tetragonal CaCu₂O₄ (space group I4₁/a, #88), -3% equibiaxial strain in (001); DFT (r2SCAN); lattice constant a: 5.546 Å; lattice parameter c: 9.573 Å; D_calc: 5.215 g/cm3; average nearest-neighbour interatomic distance: 1.906 Å; smallest first-neighbour distance of calcium: 2.391 Å; longest Ca bond length in the first coordination shell: 2.407 Å
cubic AuGa₂ (space group Fm3̄m, #225); DFT-PBE; lattice constant a: 6.204 Å; D_calc: 9.357 g/cm3; average nearest-neighbour interatomic distance: 2.686 Å [measured: a = 6.095 Å (cubic)]
trigonal YMn₂Sb₂ (space group P3̄m1, #164), at a pressure of 6 GPa; DFT-PBE; lattice constant a: 4.315 Å; lattice parameter c: 6.858 Å; D_calc: 6.643 g/cm3; average nearest-neighbour interatomic distance: 2.668 Å; average Y-site bond length (6 nearest neighbors): 3.034 Å
tetragonal Cu₅FBr₄ (space group I4/mmm, #139); DFT (r2SCAN); lattice constant a: 8.725 Å; D_calc: 5.774 g/cm3; average nearest-neighbour interatomic distance: 2.381 Å
hexagonal HgS (space group P6₃mc, #186); DFT-PBEsol; lattice constant a: 4.165 Å; lattice parameter c: 13.60 Å; D_calc: 7.565 g/cm3; average nearest-neighbour interatomic distance: 2.549 Å; smallest first-neighbour distance of mercury: 2.549 Å; longest Hg bond length in the first coordination shell: 2.556 Å [measured: HgS (cinnabar, P3121): density 8.176 g/cm³]
cubic Y₃Fe₆Al₂ (space group Im3̄m, #229); DFT-PBE; lattice constant a: 9.013 Å
trigonal Ru₃Ir₂Co (space group P3̄m1, #164), [0001] axis strained uniaxially by -1.5%; DFT-PBEsol; lattice constant a: 2.668 Å; lattice parameter c: 12.71 Å; D_calc: 15.83 g/cm3; average nearest-neighbour interatomic distance: 2.593 Å; smallest first-neighbour distance of cobalt: 2.526 Å; longest Co bond length in the first coordination shell: 2.668 Å
orthorhombic ZrTiO₄ (space group Cmmm, #65), +1% equibiaxial strain in (001); DFT-PBEsol; lattice constant a: 6.700 Å; b lattice parameter: 6.768 Å; lattice parameter c: 3.084 Å; D_calc: 4.823 g/cm3; average nearest-neighbour interatomic distance: 1.997 Å; smallest first-neighbour distance of titanium: 1.976 Å [measured: unstrained ZrTiO4 (orthorhombic, Pbcn): density 5.15 g/cm³ (theoretical density from unit cell)]
rhombohedral NaLiNb₂O₆ (space group R3, #146), at a pressure of 6 GPa; DFT-PBEsol; lattice constant a: 5.246 Å; lattice parameter c: 13.60 Å; D_calc: 4.790 g/cm3; average nearest-neighbour interatomic distance: 1.939 Å; smallest first-neighbour distance of niobium: 1.878 Å; longest Nb bond length in the first coordination shell: 2.081 Å
orthorhombic B₃Sb₂As (space group Imm2, #44), -1.5% equibiaxial strain in (001); DFT-PBEsol; lattice constant a: 3.538 Å; b lattice parameter: 10.62 Å; lattice parameter c: 5.134 Å; D_calc: 6.042 g/cm3; average nearest-neighbour interatomic distance: 2.121 Å; smallest first-neighbour distance of boron: 2.051 Å
trigonal InScN₂ (space group P3m1, #156); DFT-PBEsol; lattice constant a: 3.536 Å; lattice parameter c: 5.460 Å; D_calc: 5.274 g/cm3; average nearest-neighbour interatomic distance: 2.111 Å; smallest first-neighbour distance of nitrogen: 2.094 Å; longest N bond length in the first coordination shell: 2.179 Å
Pb2Sn8Se5Te5 (space group Cm), -1.6% biaxial strain in the (001) plane; DFT (r2SCAN); lattice constant a: 31.49 Å; b lattice parameter: 4.322 Å; lattice parameter c: 9.085 Å; D_calc: 6.520 g/cm3; average nearest-neighbour interatomic distance: 2.939 Å; smallest first-neighbour distance of selenium: 2.827 Å
tetragonal Pb₃SnTi₂O₉ (space group P4/mmm, #123); DFT-PBE; lattice constant a: 4.027 Å; lattice parameter c: 12.02 Å; D_calc: 8.352 g/cm3; average nearest-neighbour interatomic distance: 2.150 Å
rhombohedral Cs₂Al₂SO₃ (space group R3̄m, #166); DFT-PBE; lattice constant a: 5.839 Å; lattice parameter c: 17.03 Å; D_calc: 3.961 g/cm3; average nearest-neighbour interatomic distance: 2.255 Å; smallest first-neighbour distance of sulfur: 2.369 Å; longest S bond length in the first coordination shell: 2.369 Å
α-quartz SiO₂ (space group P3₂21, #154), -2% equibiaxial strain in (0001); DFT-PBE; lattice constant a: 4.928 Å; lattice parameter c: 5.539 Å; D_calc: 2.569 g/cm3; average nearest-neighbour interatomic distance: 1.624 Å; smallest first-neighbour distance of silicon: 1.624 Å; longest Si bond length in the first coordination shell: 1.629 Å [measured: unstrained SiO2 (low quartz (α-quartz), P3121): a = 4.913 Å; unstrained SiO2 (β-quartz (low-temperature, trigonal), P3121): density 2.65 g/cm³ (298 K)]
cubic PbTiO3 (space group Pm-3m); DFT-PBE; lattice constant a: 3.966 Å; D_calc: 8.065 g/cm3; average nearest-neighbour interatomic distance: 2.147 Å [measured: a = 3.961 Å (cubic perovskite); PbTiO3 (P4mm): density 7.9 g/cm³ (single crystal)]